Task: estimate the rVV10 result for monoclinic ordered In₀.₇₅Ga₀.₂₅Se (space group Cm, No. 8).
Answer: volume 29.5 Å³ per atom